DFT results

OFR2 gives PrAsO4 (I41/a) a net spin moment of 0.3 μB/atom. PET-OMAD-S (machine-learned potential) predicts that Pt<sub>9</sub>CuZn<sub>2</sub> (P4/mmm, tetragonal) has a formation energy per atom of -0.3 eV per atom. HSE gives the (10-11) face of Mg<sub>7</sub>In<sub>2</sub> (P-31m, trigonal) (8.1 Å film) a DOS near E<sub>F</sub> (about ±0.2 eV) of 0.344 states/eV per atom. HSE gives a neutral B interstitial defect (B<sub>i</sub>) in Ti<sub>3</sub>VC<sub>2</sub>N<sub>2</sub> (Cm, monoclinic) (32-atom cell, from the pure elements) (remark: doubtful: it includes the strain energy of another functional's geometry) a defect formation energy of 1.9 eV. HSE predicts that a (110)-cut slab of Sr<sub>2</sub>Cu (about 8 Å thick, with Pd for the outermost Cu) has a DOS near E<sub>F</sub> (about ±0.2 eV) of 0.466 states/eV per atom. N12 gives the (100) face of Sc<sub>2</sub>Cu<sub>2</sub>Sn (P4/mbm, tetragonal) (10.6 Å film) a vacuum work function of 3.1 eV. HSEsol predicts that the (010) face of In<sub>2</sub>Al<sub>2</sub>PSb<sub>3</sub> (Cm, monoclinic) (4.4 Å film) has a computed E<sub>g</sub> (direct) of 2.188 eV. HSEsol+SOC predicts that the (010) face of PtAg (Pmmn, orthorhombic) (9.4 Å film) (remark: doubtful: it includes the strain energy of another functional's geometry) has a γ<sub>surf</sub> of 1.3 J m-2.